DFT results

| Compound | Space group | System | Functional | Lowest optical phonon at the zone centre (negative if imaginary) [cm⁻¹] |
|---|---|---|---|---|
| wurtzite-stannite MgCu₂SiSe₄ | - | +4.5% shear strain between [010] and [100] | GGA-PBEsol | 40.98 |
| IrRhZnAl | F4̄3m | - | HSE06 hybrid DFT | 187.2 |